Simulation summary

Crystal & Space group & Case & Functional & Remark & Result & experiment \\
\hline
La2CoGe2 & C2/m, #12 & point defect V_La^{0} (11-fold site), simulation box of 30 atoms & r2SCAN+rVV10 & - & electronic DOS in a window of about ±0.4 eV centered on the Fermi energy 0.768 states/eV per atom & - \\
KInCl3 & R3, #146 & point defect Cd_In (site 1 of 2), 1/8 substitution & r2SCAN & - & unit-cell edge length a 7.502 Å; cell length c 18.75 Å; average distance from the dopant site to its 6 nearest neighbors 2.710 Å; per-atom volume change ΔV/V0 -3.866 % & - \\
Zr4TaC4 & I4/m & - & PBEsol & - & c33 393.2 GPa; c44 110.8 GPa; isotropic Poisson ratio (VRH) 0.236; polycrystalline P-wave velocity 6.948 km/s; transverse acoustic velocity vT in polycrystalline form 4.085 km/s; Debye temperature from elastic constants 563.7 K & - \\
Ba2CdWO6 & I4/m & Ca substituting for Ba, 1 in 6 & HSE06 & - & unit-cell edge length a 5.871 Å; cell length c 8.345 Å; per-atom volume change ΔV/V0 -1.649 % & - \\
TaV3Mo4 & Pmmm, #47 & - & LDA & - & electronic DOS in a window of about ±0.4 eV centered on the Fermi energy 0.831 states/eV per atom & - \\
Sr6ZnBi2 & P31m & neutral Sr vacancy (11-fold site), 27-atom cell & r2SCAN & doubtful: the average over energy may be far from the value at the Fermi level itself, and can even change the other way & electronic DOS in a window of about ±0.4 eV centered on the Fermi energy 0.378 states/eV per atom & - \\
indium(III) phosphide & P42/mnm, #136 & (1 0 0) surface, 14.3 Å slab & r2SCAN+D3(BJ)-ATM & - & electron affinity χ 4.02 eV & InP (F-43m): electron affinity 4.3 eV ((100) face, cleaned and annealed surface, UV photoemission) \\
yttrium niobate & P2/c, #13 & (0 1 0) surface, 10.8 Å slab & PBEsol & - & specific surface energy 1.44 J/m² & - \\
LaPt2ZnSi & P4/nmm, #129 & (1 0 0) surface, 8.4 Å slab & LDA & doubtful: it includes the strain energy of another functional's geometry & specific surface energy 1.33 J/m² & - \\
NbCrN & P4/nmm, #129 & (1 0 1) surface, 11.1 Å slab & PBEsol & - & work function Φ 4.20 eV & - \\
ordered Cs0.4Li0.6Br & C2/m, #12 & point defect Te_Br (4-fold site), 1/15 substitution & HSE06 & - & unit-cell edge length a 15.66 Å; b 4.459 Å; cell length c 10.19 Å; average distance from the dopant site to its nearest neighbor 2.712 Å; per-atom volume change ΔV/V0 1.567 % & - \\
Nb2Mn3Pt & P63/mmc, #194 & point defect Ni_Pt, 1/6 substitution & PBEsol & - & electronic DOS in a window of about ±0.4 eV centered on the Fermi energy 1.015 states/eV per atom & - \\
SnSSe & P63mc, #186 & point defect Cl_Se, dopant: Cl, 12.5% & r2SCAN+D3(BJ) & - & unit-cell edge length a 3.749 Å; cell length c 12.16 Å; average distance from the dopant site to its 3 nearest neighbors 2.762 Å; per-atom volume change ΔV/V0 -0.136 % & - \\
Ba2SrSi3O9 & R-3m & - & r2SCANh & doubtful: it includes the strain energy of another functional's geometry & formation energy referenced to the R-3m phases of BaSiO3 and SrSiO3 12.62 meV/atom & - \\
LaCuHf2N4 & Cmcm, #63 & point defect Ba_La, 1/6 substitution & PBEsol & - & substitution energy E_sub 2.51 eV & - \\
HfNb4MoN6 & R3, #146 & point defect C_N (site 1 of 2), 1/24 substitution & PBEsol & - & electronic DOS in a window of about ±0.4 eV centered on the Fermi energy 0.239 states/eV per atom & - \\